Calculated properties

crystal & symmetry & system & functional & remark & result \\
\hline
UOS & P4/nmm & (100) surface, 3.7 Å film & DFT (PBEsol) & - & mean distance to the nearest neighbour 2.381 Å; distance between the film's outermost nuclei 2.802 Å; shortest distance between two atoms 2.230 Å \\
Mg2AgAlSe4 & I-42m & (100) surface, 5.9 Å film & HSE06 hybrid DFT & - & mean distance to the nearest neighbour 2.400 Å; distance between the film's outermost nuclei 6.158 Å; shortest distance between two atoms 2.300 Å \\
rhombohedral SrAu₄CuGa₂(101̄0) & R3̄m & 3.8 Å thick film & r2SCAN meta-GGA & - & mean distance to the nearest neighbour 2.657 Å; distance between the film's outermost nuclei 4.758 Å; shortest distance between two atoms 2.513 Å \\
monoclinic SnGe₂SeTe₂(010) & Cm & 8.4 Å thick film & DFT (PBEsol) & doubtful: the k-mesh, or the interpolation on it, may be too coarse & mean distance to the nearest neighbour 2.767 Å; distance between the film's outermost nuclei 6.670 Å; shortest distance between two atoms 2.629 Å \\
CrRh₃ & - & (100)-oriented film, thickness ≈ 8 Å, Ga substituted for the outermost Cr & DFT (PBEsol) & - & mean distance to the nearest neighbour 2.556 Å; height between the outermost atoms 5.766 Å; distance from a replaced site to the nearest atom of the rest of the film 2.614 Å \\
orthorhombic MgY₃Ir₂RhZn₂(010) & Amm2 & 6.2 Å thick film & r2SCAN meta-GGA & - & mean distance to the nearest neighbour 2.686 Å; distance between the film's outermost nuclei 4.917 Å; shortest distance between two atoms 2.604 Å \\
tetragonal CaPtCuGa₂(100) & I4̄m2 & 8.2 Å thick film & r2SCAN meta-GGA & - & mean distance to the nearest neighbour 2.555 Å; distance between the film's outermost nuclei 6.714 Å; shortest distance between two atoms 2.439 Å \\
tetragonal Ti₂CoGa(110) & P4/mmm & 5.9 Å thick film & r2SCAN meta-GGA & - & mean distance to the nearest neighbour 2.527 Å; distance between the film's outermost nuclei 4.037 Å; shortest distance between two atoms 2.441 Å \\
orthorhombic Co₄PdNi(010) & Amm2 & 3.8 Å thick film & DFT (PBEsol) & - & mean distance to the nearest neighbour 2.347 Å; distance between the film's outermost nuclei 2.808 Å; shortest distance between two atoms 2.247 Å \\
orthorhombic VOF(001) & Pnma & 10.3 Å thick film & HSE06 hybrid DFT & - & mean distance to the nearest neighbour 1.946 Å; distance between the film's outermost nuclei 9.198 Å; shortest distance between two atoms 1.650 Å \\
monoclinic MgZn₂(001) & C2/c & 4.8 Å thick film & r2SCAN meta-GGA & - & mean distance to the nearest neighbour 2.740 Å; distance between the film's outermost nuclei 2.888 Å; shortest distance between two atoms 2.718 Å \\
cubic HfAuCuZn(110) & F4̄3m & 8.9 Å thick film & r2SCAN meta-GGA & - & mean distance to the nearest neighbour 2.626 Å; distance between the film's outermost nuclei 7.663 Å; shortest distance between two atoms 2.554 Å \\
CeSI & Pbca & (001) surface, 11.1 Å film & DFT (PBEsol) & - & mean distance to the nearest neighbour 2.833 Å; distance between the film's outermost nuclei 10.39 Å; shortest distance between two atoms 2.572 Å \\
Fe₆Co₅Ni & - & (101̄0)-oriented film, t_film ≈ 10 Å, surface ∥ parent {211}_cubic, outermost Fe → Mo & DFT (PBEsol) & - & mean distance to the nearest neighbour 2.348 Å; height between the outermost atoms 9.232 Å; distance from a replaced site to the nearest atom of the rest of the film 2.304 Å \\
hexagonal Y₂LuScO₆(112̄0) & P6̄m2 & 7.2 Å thick film & HSE06 hybrid DFT & - & mean distance to the nearest neighbour 2.081 Å; distance between the film's outermost nuclei 5.626 Å; shortest distance between two atoms 1.932 Å \\
monoclinic Ba₂In₂Bi₂P(010) & C2/m & 8.6 Å thick film & r2SCAN meta-GGA & - & mean distance to the nearest neighbour 2.835 Å; distance between the film's outermost nuclei 7.805 Å; shortest distance between two atoms 2.505 Å \\
Zr3ZnIn2 & P4/mmm & (110) surface, 8.7 Å film & r2SCAN meta-GGA & - & mean distance to the nearest neighbour 2.970 Å; distance between the film's outermost nuclei 6.908 Å; shortest distance between two atoms 2.847 Å \\
trigonal InAl₃N₂P₂(112̄0) & P3m1 & 5.3 Å thick film & DFT (PBEsol) & - & mean distance to the nearest neighbour 2.025 Å; distance between the film's outermost nuclei 4.628 Å; shortest distance between two atoms 1.815 Å \\
rhombohedral Ba₂AuCu(112̄0) & R3m & 4.5 Å thick film & r2SCAN meta-GGA & - & mean distance to the nearest neighbour 2.877 Å; distance between the film's outermost nuclei 2.251 Å; shortest distance between two atoms 2.555 Å \\
tetragonal HfCo₂Ga₅(100) & I4/mmm & 9.8 Å thick film & r2SCAN meta-GGA & - & mean distance to the nearest neighbour 2.489 Å; distance between the film's outermost nuclei 8.137 Å; shortest distance between two atoms 2.358 Å \\
tetragonal MgSc₄Al₅(110) & P4/mmm & 6.7 Å thick film & r2SCAN meta-GGA & - & mean distance to the nearest neighbour 2.896 Å; distance between the film's outermost nuclei 5.327 Å; shortest distance between two atoms 2.760 Å \\
orthorhombic MgZnO₂(100) & Pna2₁ & 11.3 Å thick film & r2SCAN meta-GGA & - & mean distance to the nearest neighbour 1.920 Å; distance between the film's outermost nuclei 9.344 Å; shortest distance between two atoms 1.854 Å \\
tetragonal BaPdTe(110) & I4₁md & 11.4 Å thick film & r2SCAN meta-GGA & - & mean distance to the nearest neighbour 2.874 Å; distance between the film's outermost nuclei 10.21 Å; shortest distance between two atoms 2.604 Å \\
tetragonal Rh₅NiAl₄(110) & P4/mmm & 6.3 Å thick film & r2SCAN meta-GGA & - & mean distance to the nearest neighbour 2.524 Å; distance between the film's outermost nuclei 4.282 Å; shortest distance between two atoms 2.475 Å \\